With PBEsol (partly with r²SCAN force constants) + T-matrix and Boltzmann transport, we obtain for an In substitutional in cubic C [Fd$\bar{3}$m] (q = -1, no scattering by free electrons or holes) (remark: the same calculation in r2SCAN missed its lab check on dopants that give free carriers; from a small supercell, whose images affect the defect strongly) a defect concentration for a 10% reduction in lattice thermal conductivity at 300 K of 1.2e+18 per cm³ and a defect concentration for a 50% reduction in lattice thermal conductivity at 300 K of 1.8e+19 per cm³. With ωB97M-V//r²SCAN+rVV10, we obtain for the reaction NH2* → NH* + H* (decomposition of an adsorbed fragment; the group's H moves to a surface N atom that is three or more bonds from its site, and its N atom bonds to a surface Ga atom that is two bonds from its site) at two bonded surface atoms (Ga-NH2 and N-H) on otherwise clean (10$\bar{1}$0)-oriented GaN surface (surface supercell of 1.32 nm²) (remark: r2SCAN+rVV10 missed its lab check on barriers) an E$_{a}$ from an intermediate of 1.69 eV and an activation energy of the reverse reaction of 1.29 eV. Calculations on Er replacing Mg in MgO with r²SCAN with HSE06 band edges (remark: a further charge may be stable; this method missed its lab check) yield a maximum stable charge state, q$_{max}$ of 1 e and a lowest stable charge state q of 0.00 e. Calculations on the reaction chd* → cyclo[CH2CHCHCHCHCH]* + H* on Ru(0001) precovered with 9.8 O per nm² (1.02 nm² cell, chd: 1,3-cyclohexadiene) with r²SCAN+rVV10//rev-vdW-DF2 (remark: the same calculation in rev-vdW-DF2 missed its lab check on clean surfaces' barriers; the layer rearranges into a higher form than its reference, and a lower one may exist) yield an energy barrier for the surface reaction from the adsorbed initial state of 0.18 eV. Calculations on the reaction AlH(CH3)2F* → AlH(CH3)F* + CH3* on Al-terminated γ-TiAl(110) with harmonic transition-state theory on r²SCAN+rVV10//rev-vdW-DF2 (remark: the same calculation in rev-vdW-DF2 missed its lab check on barriers; the slab's lower magnetic state isn't used; further bonds break past the saddle) yield a log10 of the forward rate coefficient in s⁻¹ at 200 °C of 10.4, a log10 of the forward rate coefficient in s⁻¹ at 300 °C of 10.5, a log10 of the forward rate coefficient in s⁻¹ at 400 °C of 10.6 and a base-10 logarithm of the per-site reverse rate constant in s⁻¹ at 300 °C and unit coverages of 9.5. With ωB97M-V//ωB97X-D3(BJ), we obtain for gaseous Hf(NMe2)2 (name: bis(dimethylamido)hafnium) a Hf 6s contribution to the orbital from which the electron is removed in vertical ionisation of 59 %, a Hf 5d contribution to the orbital from which the electron is removed in vertical ionisation of 33 %, a hole-orbital weight outside the occupied free-atom shells (vertical ionization) of 4 % and an RMS radius of the orbital vacated by vertical ionization of 1.9 Å. With hybrid DFT (HSE06), we obtain for the C–Ge complex (C$_{\mathrm{Si}}$–Ge$_{\mathrm{Si}}$) in α-quartz SiO$_{2}$ [P3$_{2}$21] (charge -1, spin 1/2, about C1 symmetry, nucleus: C with 4 O at 1.32 to 1.42 Å, part of the defect, 2.9 Å from the atom with the most spin) (remark: this charge is never the stable one) a ¹³C hyperfine A-tensor eigenvalue closest to zero of -4.73 MHz, a middle principal component of the carbon-13 HFC tensor (ordered by magnitude) of -8.01 MHz, an A(¹³C) principal value (largest in magnitude) of -10.1 MHz and a part of the ¹³C hyperfine constant a$_{iso}$ due to core-electron spin polarization of -0.30 MHz. With hybrid DFT (HSE06), we obtain for H_i near the a-HfO$_{2}$/a-In$_{2}$O$_{3}$ interface (depth of 3.0 Å in amorphous HfO$_{2}$ from interface 2, 1 O neighbor(s) in charge state +1, 3 Hf neighbor(s) in charge state -1) (remark: one site in one model; one charge is only metastable; not converged with the cell's size; this method missed its lab check) a defect level (+1/-1) above E$_{V}$ of a-In$_{2}$O$_{3}$ of 3.42 eV, a trap level (+1/-1) below E$_{C}$ of a-In$_{2}$O$_{3}$ of -1.38 eV, a defect level (+1/-1) above E$_{V}$ of a-HfO$_{2}$ of 3.44 eV and a trap level (+1/-1) below E$_{C}$ of a-HfO$_{2}$ of 2.12 eV. Calculations on manganese-doped HfO$_{2}$, monoclinic P21/c polymorph, 9.38% cation-site substitution, 4.69% of O sites vacant as compensation (stress-free, Hf$_{29}$Mn$_{3}$O$_{61}$ SQS supercell, one configuration) with DFT (r2SCAN) (remark: not checked against measurements) yield a calculated band gap (counting any defect levels) of 1.85 eV. With DFT (r2SCAN), we obtain for Li replacing Hf in monoclinic HfO$_{2}$ [P2$_{1}$/c] (charge -3, atom: O with 2 Hf at 1.96 to 2.03 Å and 1 Li at 2.01 Å, 2.0 Å from the defect) a net Bader charge on O in the ground state of -1.27 e and a shift in the QTAIM atomic charge of O from its value in the defect-free crystal of 0.02 e. With LAK on r²SCAN geometries, we obtain for an O atom (bonded to 1 In, 1 Ga and 1 Zn; 3.44 Å from the defect) at an O vacancy holding one H (charge -1; as H on metal; the missing O was bonded to 1 In, 1 Ga and 1 Zn; nearest metals Ga at 1.8 Å, Zn at 2.1 Å, In at 2.3 Å, Zn at 2.9 Å and Zn at 3.2 Å) in amorphous InGaZnO4 of low density (5.24 g/cm³) (remark: such values missed their lab check; a learned potential made the glass; it may ionize in a larger cell; metals trap two of the electrons, and in HSE06 such forms are almost never as stable as charge +1) a C_Q (e²qQ/h) of ¹⁷O of 3.51 MHz. Calculations on the gas-phase ligand exchange MoOCl4 + AlH(CH3)2 → MoH(O)Cl3 + Al(CH3)2Cl with transition-state theory with Eckart tunneling on PW6B95-D3(BJ)//ωB97X-D3(BJ) (remark: not checked against measurements; in ωB97M-V at 300 °C it's limited by collisions, so only an upper bound; a lower saddle may exist; overstated, as the saddle lies below the reactants) yield a log10 k at 100 °C (high-pressure limit, k in cm³ molecule⁻¹ s⁻¹) of -9.5, a log10 k at 200 °C (high-pressure limit, k in cm³ molecule⁻¹ s⁻¹) of -9.4, a log10 k at 300 °C (high-pressure limit, k in cm³ molecule⁻¹ s⁻¹) of -9.4 and a log10 k at 400 °C (high-pressure limit, k in cm³ molecule⁻¹ s⁻¹) of -9.4. With rev-vdW-DF2 on r²SCAN+rVV10 geometries, we obtain for one H2O molecule in organosilicate glass (SiCOH) with CH2 as a quarter of its bridges (modelled as Si32C16O48H32) (at one cell's bottleneck, in a ring of 7 Si and 7 O atoms, centred 2.32 Å from the nearest atom of the undisturbed glass, closest contact H to O 1.78 Å) (remark: not checked against measurements; the glass is a bond-switching model) a percolation barrier for permeation through the glass, measured from the free gas of -0.02 eV and a migration energy E$_{m}$ (deepest site to the peak of the lowest-barrier path across the glass) of 0.54 eV. Calculations on the reaction MoCl5* + H* → MoCl4* + HCl* on Si-terminated tetragonal MoSi2(112) precovered with 7.3 H per nm² (A = 1.24 nm²) with harmonic transition-state theory on optB88-vdW//rev-vdW-DF2 (remark: the same calculation in rev-vdW-DF2 missed its lab check on clean surfaces' barriers; the layer rearranges into a higher form than its reference, and a lower one may exist; it may split as it lands; the surface itself rearranges; the barrier may be too low, as DFT didn't follow the whole path; DFT didn't follow the whole path; may be too fast, as any rise to the separated fragments isn't counted) yield a log10 k$_{fwd}$ (s⁻¹ per site, unit coverages) at 200 °C of -7.3, a log10 k$_{fwd}$ (s⁻¹ per site, unit coverages) at 300 °C of -3.7 and a log10 k$_{fwd}$ (s⁻¹ per site, unit coverages) at 400 °C of -1.2. With scalar-relativistic CCSD(T), we obtain for a free pair of neutral tin and xenon atoms (lowest electronic state found, relative to the separated-atom limit) (remark: not checked against measurements) an interaction energy at a separation of 1.4 Å of 67.35 eV, an interaction energy at a separation of 1.5 Å of 47.66 eV, an interaction energy at a separation of 1.6 Å of 33.90 eV, an interaction energy at a separation of 1.8 Å of 17.17 eV, an interaction energy at a separation of 2 Å of 8.615 eV and an interaction energy at a separation of 2.2 Å of 4.247 eV. Calculations on the reaction Mo(CH2CHCH2)Cp(CO)2* → Mo(CH2CHCH2)Cp(CO)* + CO* on Mo(110) precovered with 4.6 O per nm² (A = 1.75 nm²) with optB88-vdW//rev-vdW-DF2 (remark: the same calculation in rev-vdW-DF2 missed its lab check on clean surfaces' barriers) yield an energy barrier for the surface reaction from the adsorbed initial state of 0.24 eV, a transition-state energy relative to the gas-phase reactant of -4.07 eV and a coverage-induced shift of the transition-state energy from its clean-surface value, both relative to the gas phase of 0.43 eV.